Formula	Symmetry	System	Method	Remark	Result
RbInS2	C2/c, no. 15	(111) face, terminated by In over 2 Rb, from the bulk band edges	DFT-HSE06	-	ionization potential (IP) 5.33 eV
Dy3Cu4Sn4	Immm, no. 71	(001) face, terminated by Dy over 2 Cu and, on the other side, terminated by DySn2 over Dy	DFT-r2SCAN	-	averaged surface energy E_surf 1.31 J m-2; average isotropic surface stress (positive = tensile) 1.0 N/m
La2YRhO6	P2_1/c, no. 14	Y-on-La antisite defect (Y_La), in the growth that favours it most	r²SCAN with HSE06 band edges	-	defect formation energy ΔHD,q (q = 0, EF = EV) 0.63 eV
CdTe	-	migration of the Mn interstitial, +2 charge state, unpaired electrons: 5	RPA+ on HSE06's orbitals	The lowest form's or the saddle's largest moves, in the smaller cell and then in HSE06, add up to over 0.8 Å, so HSE06's value is less sure; this method missed its lab check	three-dimensional diffusion barrier 0.56 eV